Calculated properties

amorphous In-Ga-Zn-O (In:Ga:Zn = 1:2:1), O atom (bonded to 2 Ga and 2 Zn; to 2 Ga and 1 Zn without the defect; 2.58 Å from the defect) at an O vacancy holding two H (charge +2; as one H on metal and a hydroxyl; the missing O was bonded to 2 Ga and 1 Zn; nearest metals Ga at 1.7 Å, Zn at 2.1 Å, Ga at 2.9 Å, Ga at 3.1 Å and Zn at 3.3 Å) by r²SCAN (remark: not checked against measurements; a learned potential made the glass; includes a lasting rearrangement of the glass; without the cell's charged background, about 0.2 eV higher per unit of positive charge; with the core hole its sign may differ) => initial-state O 1s binding-energy shift (relative to its element's mean in the defect-free film) 1.08 eV, initial-state O 1s binding-energy shift (relative to the same atom without the defect) 1.20 eV
a-SiCN:H with 21 at.% H (modeled as Si₄₆N₃₂C₂₆H₂₈), reaction Si-H + HBr → Si-Br + H2 of one molecule with one Si-H bond, at one 1.49 Å bond picked for a low transition state, with the attacked Si bonded to H at 1.49, N at 1.77, C at 2.01 and C at 2.08 Å, and the leaving H to 1 Si by rev-vdW-DF2 on r²SCAN+rVV10 geometries (remark: the same calculation in r2SCAN+rVV10 missed its lab check on reaction energies; the glass is a bond-switching model; this glass's gap and easiest reactions may be those of defects; the molecule splits at another bond first) => reaction energy (from the free gas and the empty glass, with the by-product removed to the gas, negative if favourable) -0.73 eV
nitrogen substituting for oxygen near the interface of amorphous SiO₂ on amorphous InGaZnO₄, a-InGaZnO₄ side, 0.8 Å from interface 1, local coordination 1 Ga + 1 In + 1 Si by r²SCAN (remark: one site in one model; the glass itself may hold the carrier; includes a wider rearrangement of the stack; not converged with the cell's size; an unsure charge correction; the same calculation in HSE06 missed its lab check) => transition level above valence band of amorphous InGaZnO4 (+5/-1) 1.31 eV
an O vacancy near the interface of Si4O5N2 on Si(001), 1.3 Å into the Si from interface 2, total charge 0, reaction: Si-Si + H2 → Si-H + H-Si by r²SCAN+rVV10 + transition-state theory with a kT/h prefactor (remark: one path at one site in one model; not checked against measurements) => log10 of the zero-point-corrected forward rate per second (at 125 °C) 1.1, log10 of the zero-point-corrected forward rate per second (at 400 °C) 6.1, log10 of the zero-point-corrected reverse rate per second (at 125 °C) -3.9, log10 of the zero-point-corrected reverse rate per second (at 400 °C) 3.2
acetic acid attack in water that cleaves the In–O bond of an In(OH)₂(H₂O)-OIn(OH)₂(H₂O) cluster used to model In₂O₃, extra explicit waters: 3, etchant: 1 M, path: new group binds to the metal first by r²SCAN-D4/SMD//B3LYP-D4 (remark: this method missed its lab check; the metal has fewer neighbors than in many solids, so may react far more easily than its film; the metal may hold too few waters; ωB97M-V's barriers on metals are below measured ones; forms with a further bridge, which can be much lower, were left out) => Gibbs energy barrier at 25 °C (largest rise from the reactants or any minimum reached first) 40.2 kJ/mol, log10 of the Eyring rate per bond in s⁻¹ (25 °C, 1 mol/L of etchant) 5.7
bixbyite In₂O₃(111), hydroxylated, bridging OH at 3.4 per nm², etch step *In + *OH + HCl(g) + H2O(g) → *In-Cl + H2O(g) + H2O(g) (HCl turning OH into H2O, with H2O as the proton's relay), 1.78 nm² slab model by rev-vdW-DF2//r²SCAN+rVV10 (remark: not checked against measurements) => co-adsorption energy of both molecules before reaction (negative if bound) -0.98 eV, reaction energy (from the separated reactants to the separated products) -0.95 eV, reaction energy (from the separated reactants to the adsorbed products, before desorption) -2.26 eV
amorphous indium zinc oxide with an atomic In:Zn ratio of 2:1, O atom (bonded to 2 In and 1 Zn; to 3 In and 1 Zn without the defect; 2.99 Å from the defect) at interstitial H (charge +1; as a hydroxyl; nearest metals Zn at 2.4 Å, In at 2.6 Å, Zn at 2.8 Å, In at 2.9 Å and In at 2.9 Å) by r²SCAN (remark: not checked against measurements; a learned potential made the glass; without the cell's charged background, about 0.2 eV higher per unit of positive charge; with the core hole its sign may differ) => initial-state O 1s binding-energy shift (relative to its element's mean in the defect-free film) -0.03 eV, initial-state O 1s binding-energy shift (relative to the same atom without the defect) 0.06 eV
SiO₂ on the (001) surface of Si₀.₅Ge₀.₅ constrained in plane to the silicon lattice, Si atom (bonded to 3 O at 1.64 to 1.65 Å and 1 Si at 2.63 Å; 1.3 Å from the defect's centre; 3.1 Å into the amorphous SiO2 from the interface) at an O vacancy (charge 0; 3.0 Å into the amorphous SiO2 from the interface) in a stack by PBEsol ΔSCF on HSE06 geometries (remark: atoms' shifts narrowly missed their lab check; one small model of the interface; the alloy is an ordered stand-in; a final state kept from drawing electrons into an empty level; the frozen core made Si's shifts 12% too large in test molecules) => core-level Si 2p binding-energy shift (relative to the same atom without the defect) -0.61 eV, initial-state part of the Si 2p shift (relative to the same atom without the defect) -0.02 eV, final-state (screening) part of the Si 2p shift (relative to the same atom without the defect) -0.59 eV
clean AlN(10-10) surface, surface Al atom (bonded to 3 N, and to N of the adsorbate; level with the adsorbate-free surface's top heavy atom; one of 2 alike) beside reacted HfCp(NMe2)3 (split into C9H17HfN2 (on Al and N) and C2H6N (on Al)), 0.59 nm⁻² coverage by r²SCAN+rVV10 (remark: other products may be lower) => shortest bond length Al-N 1.84 Å, longest bond length Al-N 1.91 Å, bond length Al-N (to the adsorbate) 1.95 Å
Hf (P63/mmc), Sc migration by the vacancy mechanism, on Hf's site, paired with a vacancy of Hf by PBEsol on r²SCAN geometries (remark: the same calculation in r2SCAN missed its lab check on differences between solutes) => activation energy of diffusion with equilibrium vacancies 3.30 eV, activation energy of diffusion at a fixed vacancy concentration 0.94 eV
H₃PO₄-induced splitting of the Si–N bond in a water-solvated silicon nitride cluster (Si(NH₂)₂(OH)-NHSiH₃), explicit solvation by 3 further H2O, 1 mol dm⁻³ etchant, associative mechanism as an alternative to the lowest route found by ωB97M-V/SMD//B3LYP-D4 (remark: this method missed its lab check; ωB97M-V's Si-N barriers are far below those from measured etch rates) => Gibbs energy barrier at 25 °C (largest rise from the reactants or any minimum reached first) 55.7 kJ/mol
a regular N atom (as a self-trapping site) near the interface of SiO2 on Si3N4, 6.2 Å into the amorphous Si3N4 from interface 2, at a site bonded to 3 Si, Fermi level at the VBM of amorphous Si3N4 by r²SCAN (remark: one site in one model; not checked against measurements) => formation energy from the neutral site as built (charge 0) 0.00 eV